With LAK on r²SCAN geometries, we obtain for a Zn atom (bonded to 4 O; 2.33 Å from the defect) at an O vacancy holding two H (charge +2; as one H on metal and a hydroxyl; the missing O was bonded to 4 Zn; nearest metals Zn at 1.9 Å, Zn at 1.9 Å, Zn at 2.3 Å, Zn at 2.9 Å and Zn at 3.1 Å) in amorphous Ga-Zn mixed oxide with a molar Ga-to-Zn ratio of 1:5 (remark: such values missed their lab check; a learned potential made the glass) a quadrupole coupling C_Q of ⁶⁷Zn of 25.2 MHz.
With CCSD(T)//ωB97X-D3(BJ), we obtain for the gas-phase dissociation InMe(NHtBu) → InMe + NHtBu (remark: not checked against measurements) a bond dissociation energy at 0 K of 1.40 eV.
Calculations on an added Pd atom in a-SiN:H (H content 20 at.%) (charge +2, Fermi level at mid-gap, mean over cells' lowest sites) with r²SCAN+rVV10 on r²SCAN geometries (remark: not checked against measurements; the glass is a bond-switching model; the guest binds to a flaw of the glass in some cells) yield a solution energy (against bulk Pd) of 3.48 eV and a solution energy (against a free Pd atom) of -0.96 eV.
Calculations on a complex of a fluorine atom occupying a carbon lattice site and a vanadium atom occupying a silicon lattice site in 4H-carborundum (4H polytype, charge -1, spin 3/2, on the hexagonal site of Si and the quasi-cubic site of C, about Cs symmetry, nucleus: Si with 4 C at 1.84 to 1.91 Å, 3.17 Å from the atom with the most spin, mean of 2 alike) with PBEsol on HSE06 geometries (remark: the isotropic part lacks core polarization) yield an isotropic ²⁹Si hyperfine coupling a of -7.25 MHz and an axial ²⁹Si hyperfine coupling b (A∥ = a + 2b) of -0.67 MHz.
Calculations on an O atom (bonded to 3 Zr at 2.10 to 2.26 Å and 1 Y at 2.25 Å; bonded to the added Y; 4.5 Å into the monoclinic ZrO2(010) from the electrode's outer plane) at Y on Zr's site (2.9 Å into the monoclinic ZrO2(010) from the electrode's outer plane) in a stack of TiN(001)/m-ZrO2(010)/TiN(001) stack with 5.5 extra O atoms per nm² with r²SCAN ΔSCF (remark: atoms' shifts narrowly missed their lab check; one small model of the interface; the oxide's binding energies are probably too high) yield a core-level O 1s binding energy (from the Fermi level, calibrated to one measured line) of 530.72 eV.
With r²SCAN ΔSCF, we obtain for an O atom (neighbours Ga at 1.85 Å (which has 4 O), Ga at 1.87 Å (4 O), Ga at 1.95 Å (5 O); 3.12 Å from the defect) at an O vacancy (charge 0; the missing O was bonded to 3 Ga; nearest metals Ga at 1.6 Å, Ga at 1.7 Å, Ga at 1.8 Å, Ga at 3.2 Å and Ga at 3.4 Å) in amorphous Ga2O3 (remark: not checked against measurements; a learned potential made the glass) a core-level O 1s binding-energy shift (relative to its element's mean in the defect-free film) of 0.00 eV.
Calculations on the ligand transfer F* + SiCl2(CH3)2 → Cl* + SiFCl(CH3)2, which hands Cl to a top Pb atom (originally bonded to 7 F) on PbF2(111) in the β phase (1.35 nm² cell) with ωB97M-V//r²SCAN+rVV10 (remark: r2SCAN+rVV10 missed its lab check on barriers; a barrierless path may exist; a lower path may exist; a more strongly bound state lies off this path) yield an overall barrier (largest rise from any state to a later one, desorption included) of 0.19 eV.
With ωB97M-V/SMD//B3LYP-D4 with no outer waters, we obtain for the aqueous equilibrium [La(H2O)9]³⁺ + Br⁻ ⇌ [LaBr(H2O)7]²⁺ + 2 H2O (remark: this method missed its lab check; the method's mean absolute error on like measurements is 9.3 log units) a log10 of the binding constant at 25 °C of 0.7 and a standard Gibbs energy of reaction at 25 °C of -4.2 kJ/mol.
With optB88-vdW//rev-vdW-DF2, we obtain for Hf(HCl)Cp2(NH)Cl adsorbed on Hf/N-terminated HfN(100) (remark: the same calculation in rev-vdW-DF2 missed its lab check; an adsorbate's ring lies on the surface, and has nearly left its metal) a formation energy (against Hf(s), CH4(g), HCl(g), NH3(g) and H2(g)) of 3.95 eV.
Calculations on Sn_Zr in a-ZrB2 (mean over sites) with DFT-r2SCAN (remark: not checked against measurements; a learned potential made the glass; some hops differ from the host atom's; sites were chosen for an easy hop of the host's atom) yield a binding energy to a neighbouring Zr vacancy (positive if they attract) of 0.31 eV.
With DFT-HSE06, we obtain for interstitial In near the interface of amorphous Al2O3 on amorphous InGaZn4O7 (4.6 Å into the amorphous Al2O3 from interface 1, bonded to 5 O at charge +3, bonded to 1 Al + 3 O at charge +1, Fermi level at the VBM of amorphous InGaZn4O7, against tetragonal In) (remark: one site in one model; includes a wider rearrangement of the stack; not converged with the cell's size; a hybrid's energy for a metal is a doubtful reference; not checked against measurements) a formation energy (charge +3) of -6.47 eV.
Calculations on an O atom (bonded to 4 In at 2.09 to 2.26 Å) in a-In2O3 (defect-free, quenched sample 6) with LAK on r²SCAN geometries (remark: such values missed their lab check; a learned potential made the glass) yield a quadrupole coupling C_Q of ¹⁷O of 2.02 MHz.